| Crystal | Symmetry | Method | Result |
|---|---|---|---|
| rhombohedral Zr₂AsTe₂ | R3̄m | r2SCAN+rVV10 | ρ_calc 6.50 g/cm³; ΔE vs. competing phases -18 meV atom⁻¹; crystal binding energy relative to isolated atoms 5.20 eV/atom; density of states at the Fermi energy 0.34 per eV per atom |
| rhombohedral Y₄MgO₄S₃ | R3̄m | r2SCAN meta-GGA | ρ_calc 4.48 g/cm³; ΔE vs. competing phases 0 meV atom⁻¹; crystal binding energy relative to isolated atoms 6.41 eV/atom |